compound & symmetry & system & functional & remark & result \\
\hline
Co1 Fe2 Ni1(110) & No. 47 & film 8.1 angstroms in thickness & r2SCAN & doubtful: it includes the strain energy of another functional's geometry & specific surface energy 2.3 J/m^2 \\
Bi1 P1(11$\bar{2}$0) & No. 160 & film 10.2 angstroms in thickness & PBE+D3(BJ) & - & calculated band gap 0.3 eV \\
B2 Fe1 Ti1(100) & No. 31 & film 6.0 angstroms in thickness & PBE & not the ground state & density of states N(E) averaged over approximately E$_F$ ± 0.2 eV 0.555 states/eV per atom; spin polarization near the Fermi level -6.31 %; maximum spin magnetic moment on a single atom 1.091 μ_B \\
Te1 Zn1 & - & H$_{\mathrm{i}}^{0}$, 32 atoms/cell & PBEsol & - & maximum displacement of a host atom from its unrelaxed position 1.076 Å \\